Computed values

[PBE+D3(BJ)] zinc sulfide ZnS (space group P6_3/mmc) (remark: doubtful: it includes the strain energy of another functional's geometry): formation energy per atom = -0.60 eV per atom; vs measured: ZnS (phase not stated): formation enthalpy -206 kJ/mol (298 K)
[GGA-PBE] cobalt zinc telluride CoZnTe2 (space group R-3m): formation energy per atom = 0.02 eV per atom
[revPBE+D3(BJ)] Si3P4 (space group I-43d): calculated band gap E_g = 0.00 eV
[r2SCAN+rVV10] alpha-Ta, P = 10 GPa: average DOS within approximately ±0.2 eV of the Fermi level = 1.189 states/eV per atom, mean carrier speed at the Fermi energy = 6.577 10⁵ m/s, Drude plasma energy ħω_p averaged over directions = 9.378 eV, directionally averaged resistivity–mean free path product = 4.105 10⁻¹⁶ Ω m²; vs measured: Ta (Im-3m) at ambient pressure: plasma energy 6.2 eV
[HSE06@PBE] InGaSe2 (space group P3m1), +1.5% uniaxial strain along [11-20]: calculated lowest direct bandgap = 0.847 eV
[GGA-PBE] PdNiZnAg (space group Cm): average DOS within approximately ±0.2 eV of the Fermi level = 0.627 states/eV per atom, mean carrier speed at the Fermi energy = 4.285 10⁵ m/s
[GGA-PBEsol] yttrium indium aluminum nitride YInAl2N4 (space group Pmmm), P = 2.5 GPa: largest Al–ligand distance in the first coordination shell = 2.254 Å, (V − V_0)/V_0 = -1.215 %
[GGA-PBEsol] Ga3AsP2O12 (space group C2), (100) in-plane biaxial strain of +0.8%: calculated lowest direct bandgap = 3.911 eV
[MACE-MPA-0+D3(BJ) (machine-learned potential)] W3MoS7Se (space group P3m1), uniaxially strained by -1.5% along [1-100]: V/N = 18.0 Å³/atom
[GGA-PBEsol] Sr2RuO2S2 (space group Imm2): formation energy per atom = -1.61 eV per atom
[rVV10] barium iodide BaI2 (space group R-3m): calculated band gap E_g = 3.15 eV
[RPBE] Be2GaN2Cl (space group P-6m2) (remark: doubtful): directionally averaged hole effective mass (harmonic mean) = 0.791 m₀